At the DFT (r2SCAN) level, tetradymite Bi2Te2S shows an effective mass of electrons of 0.11 m₀. According to r2SCAN+D3(BJ), the point defect Sc_Mo in hexagonal NbWMo2S8 (niobium tungsten molybdenum sulfide) (space group P-6m2) (1 in 8) (remark: doubtful: the cell isn't fully relaxed) has an electronic DOS in a window of about ±0.4 eV centered on the Fermi energy of 0.305 states/eV per atom. According to rev-vdW-DF2, a sheet of BAs (space group P3m1) (4 layers) (remark: doubtful) has an ionization energy of 4.98 eV. At the rigid-ion Morse (force field) level, the (001) surface of ZrTiO4 (space group I41/a) (10.4 Å film) (remark: doubtful: this method may have relaxed the cell to another structure than the given one) shows a surface energy γ of 1.08 J/m2.